DFT results

| Formula | Symmetry | Case | Method | Remark | ΔE_sub [eV] |
|---|---|---|---|---|---|
| 1T-TiTe2 | P-3m1 | Ge substituting for Te, 1 in 18 | r2SCAN+D3(BJ) | - | 2.16 |
| Sr2Ag4Zn3In | C222, No. 21 | Hg atom occupying a Zn lattice site (8-fold site), 1-in-9 replacement | r2SCAN+SOC | doubtful: it includes the strain energy of another functional's geometry | -0.37 |
| BaCa2MgSe4 | Cmcm, No. 63 | Br atom occupying a Se lattice site (next to 4 Ca), 1-in-16 replacement | r2SCAN+SOC | doubtful: it includes the strain energy of another functional's geometry | 0.70 |
| WC-type ruthenium monoboride | - | Pb atom occupying a Ru lattice site, 1-in-18 replacement | PBEsol | - | 6.15 |
| Pd25Ge9 | P-3, No. 147 | Si atom occupying a Ge lattice site (8-fold site), 1-in-9 replacement | LDA | doubtful: it includes the strain energy of another functional's geometry | -0.74 |
| TiCuAl | I4mm, No. 107 | Au atom occupying a Cu lattice site, 1-in-9 replacement | AM05 | doubtful: it includes the strain energy of another functional's geometry | -0.45 |
| cubic Laves phase TaCr2 | - | Mo atom occupying a Ta lattice site, 1-in-8 replacement | LDA | doubtful: it includes the strain energy of another functional's geometry | 0.68 |
| CdAl4Sb4S | Cm | Bi substituting for Sb (site 2 of 4), 1 in 12 | HSE06 | - | 0.54 |
| W13Cr3 | Amm2, No. 38 | Hf atom occupying a W lattice site (site 2 of 7), 1-in-26 replacement | HSE06 | - | 0.25 |
| strontium aluminum niobate (Sr2AlNbO6) | Fm-3m, No. 225 | Se atom occupying an Al lattice site, 1-in-4 replacement | r2SCAN-L | doubtful: it includes the strain energy of another functional's geometry | 10.39 |
| perovskite YGaO3 | Pnma | Sn substituting for Ga, 1 in 8 | SevenNet-0 (machine-learned potential) | - | 1.70 |
| Sr2CaNAs | Imma, No. 74 | Bi atom occupying an As lattice site, 1-in-8 replacement | LDA | - | 0.25 |
| Heusler ScPd2Sn | Fm-3m | W substituting for Sc, 1 in 8 | HSE06 | doubtful: it includes the strain energy of another functional's geometry | 4.23 |
| Ag2CuSbS4 | I-42m, No. 121 | Se atom occupying a S lattice site, 1-in-16 replacement | PET-OMat-S (machine-learned potential) | - | 0.06 |
| Ba2TiMoO6 | I4/mmm, No. 139 | S atom occupying an O lattice site, 1-in-18 replacement | r²SCAN | - | 4.21 |
| normal spinel magnesium aluminate | - | Ti atom occupying an Al lattice site, 1-in-16 replacement | PBEsol | - | 1.35 |
| CoAl2S4 | I41/amd, No. 141 | Ge atom occupying an Al lattice site, 1-in-8 replacement | optB88-vdW | not the ground state; doubtful: it includes the strain energy of another functional's geometry | 2.46 |
| Ga4Al2AsSb5 | P3m1, No. 156 | Te atom occupying a Sb lattice site (site 3 of 5), 1-in-20 replacement | PET-OMat-S+D3(BJ) (machine-learned potential) | - | -0.14 |
| Sn2Ge2Se3Te | Pm | Sb substituting for Te (3-fold site), 1 in 4 | r²SCAN | doubtful: it includes the strain energy of another functional's geometry | 1.12 |
| Cu3PS2Se2 | Pmn21, No. 31 | Sb atom occupying a Se lattice site (site 1 of 2), 1-in-8 replacement | r²SCAN | - | 1.38 |
| Sr6PdNi | P-31c, No. 163 | Ag atom occupying a Pd lattice site, 1-in-4 replacement | r2SCAN+rVV10 | - | 0.98 |
| ZrTi2SnS8 | P3m1, No. 156 | Se atom occupying a S lattice site (site 2 of 8), 1-in-24 replacement | SevenNet-l3i5+D3(BJ) (machine-learned potential) | - | 0.54 |
| Fr3HCl2 | P-3m1, No. 164 | Ba atom occupying a Fr lattice site (next to 3 Cl and 3 H), 1-in-12 replacement | r²SCAN | doubtful: the cell, or its vacuum, may be too small for this result | 0.08 |
| AlTiNbO6 | Cc, No. 9 | Cd atom occupying an Al lattice site, 1-in-4 replacement | MACE-MPA-0+D3(BJ) (machine-learned potential) | - | 4.96 |
| delafossite PtCoO2 | - | Sb atom occupying a Co lattice site, 1-in-7 replacement | HSE06 | - | 4.34 |
| In2GaBAs4 | Pmm2, No. 25 | C atom occupying an As lattice site (next to 2 B), 1-in-16 replacement | r²SCAN | - | 1.70 |
| Mg3Zn4O7 | C2, No. 5 | N atom occupying an O lattice site (site 3 of 4), 1-in-14 replacement | SevenNet-l3i5 (machine-learned potential) | - | 4.88 |
| chalcopyrite zinc germanium phosphide | I-42d, No. 122 | Mg atom occupying a Zn lattice site, 1-in-8 replacement | SevenNet-0 (machine-learned potential) | - | -0.24 |
| FeSi-type RuGe | - | Si atom occupying a Ru lattice site, 1-in-16 replacement | PET-OMat-S (machine-learned potential) | - | 1.07 |
| MgZn6Se5Te2 | R3m, No. 160 | Sb atom occupying a Zn lattice site (site 2 of 6), 1-in-18 replacement | PBEsol | - | 2.37 |
| Ga4N2PAs | Pm, No. 6 | Zn atom occupying a Ga lattice site (site 1 of 4), 1-in-16 replacement | LDA | doubtful: it includes the strain energy of another functional's geometry | 0.17 |
| Ba4Ag2Ga | R-3m | Pb substituting for Ag, 1 in 8 | r2SCAN+SOC | doubtful: it includes the strain energy of another functional's geometry | -1.04 |